According to SCAN, Ba3HfSn2O9 (space group Pmmm) (on the lattice of Ba3HfTi2O9) has a calculated lowest direct bandgap of 3.084 eV.
According to PBEsol, cubic CsPbF₃ (biaxial ε_∥ = -1.5%, (001) plane) has a calculated lowest direct bandgap of 2.324 eV.
According to PBE, CsKH₆SnO₆ (space group R3) (biaxial ε_∥ = +1%, (0001) plane) has a calculated lowest direct bandgap of 3.443 eV.
According to HSE06, Zr₃TiS₈ (space group Amm2) (P = 3 GPa) has a calculated lowest direct bandgap of 1.365 eV.
According to PBEsol, CoAlO₃ (space group R3̄) (P = 9 GPa) (remark: doubtful) has a calculated lowest direct bandgap of 1.253 eV.
At the HSE06 level, Zn₃GeO₄ (space group Cm) shows a calculated lowest direct bandgap of 2.567 eV.
At the PBE+D3(BJ) level, PtS₂ (space group P3̄m1) (biaxial ε_∥ = -0.8%, (0001) plane) (remark: doubtful: the gap is so narrow that the bands may be crossed or inverted) shows a calculated lowest direct bandgap of 0.658 eV.
According to HSE06@PBE, InGa₂P₃ (space group P3m1) (biaxial ε_∥ = -2.4%, (112̄0) plane) has a calculated lowest direct bandgap of 1.629 eV.
At the PBEsol0 level, HfSeS (space group P3̄m1) shows a calculated lowest direct bandgap of 2.378 eV.
According to HSE06@PBE, LiPb2ReO6 (space group Fm-3m) has a calculated lowest direct bandgap of 3.073 eV.
At the r²SCAN+rVV10 level, WMoS₄ (space group P6̄m2) (biaxially strained by +1.5% in the (0001) plane, cell otherwise fixed) shows a calculated lowest direct bandgap of 1.416 eV. Experiment gives unstrained Mo0.5W0.5S2 (alloy, P63/mmc) a smallest direct gap of 1.86 eV (300 K, A exciton transition energy, exciton binding not added).
At the LDA level, ScInO₃ (space group R3̄) (biaxial ε_∥ = -0.5%, (0001) plane) shows a calculated lowest direct bandgap of 3.043 eV.